First-principles data

m-HfO2, Ta_Hf-Ba_Hf associate, charge -2, spin 1/2, about C1 symmetry, nucleus: Hf with 7 O at 2.04 to 2.23 Å, 3.38 Å from the atom with the most spin by DFT-HSE06 (remark: hardly checked against measurements for such a metal; the isotropic part lacks core polarization) => ¹⁷⁷Hf isotropic hyperfine parameter a_iso 20.2 MHz, dipolar ¹⁷⁷Hf hyperfine coupling constant T (A∥ = a_iso + 2T) -0.36 MHz